DFT results

crystal  case  method  remark  ¹⁷O quadrupolar coupling constant C_Q [MHz]
amorphous In-Zn oxide (In:Zn = 1:3)  O atom (bonded to 4 Zn; 3.23 Å from the defect) at interstitial H (charge +1; as a hydroxyl; nearest metals Zn at 2.4 Å, Zn at 2.4 Å, Zn at 2.5 Å, Zn at 2.5 Å and In at 3.0 Å)  HSE06 on r2SCAN geometries  such values missed their lab check; a learned potential made the glass; includes a lasting rearrangement of the glass  -1.34